First-principles data

Q: What does HSE06 hybrid DFT give for Mg2Ba3As4 (C2/m) (remark: doubtful: it includes the strain energy of another functional's geometry)?
A: The formation energy from the elements is -1.16 eV/atom.

Task: estimate the HSE06 hybrid DFT result for As substituting for S (site 1 of 3) in hexagonal Ga2S3 (P61) (1 in 18) (remark: doubtful).
Answer: calculated occupied-unoccupied gap 1.110 eV

Task: estimate the r2SCAN meta-GGA result for the neutral point defect Hf_Sc in Pt6HfSc (P4/mmm) (32-site supercell, all Δμ = 0 relative to the elemental phases).
Answer: E_f -0.11 eV

Task: estimate the r2SCAN meta-GGA result for GaAl2B3N6 (P31m).
Answer: calculated max. energy gap near EF 4.563 eV and calculated occupied-unoccupied gap 4.563 eV

Task: estimate the r2SCAN+D3(BJ)-ATM result for the neutral point defect V_Se in SnZrS3Se (Cm) (36-site supercell, all Δμ = 0 relative to the elemental phases) (remark: doubtful: it includes the strain energy of another functional's geometry).
Answer: E_f 1.41 eV

Task: estimate the r2SCAN+rVV10 result for a 2D form of Ge2SbS3 (P2_1/m) (2 layers thick).
Answer: work function 5.23 eV

Q: What does DFT (PBEsol) give for the neutral point defect Bi_Te in BiSbTe (Pnma) (24-site supercell, all Δμ = 0 relative to the elemental phases)?
A: The E_f is 0.62 eV.

Task: estimate the r2SCAN meta-GGA result for the (100) surface plane of SnRuCa (P4/nmm) (thickness t = 9.0 Å).
Answer: calculated energy band gap 0.00 eV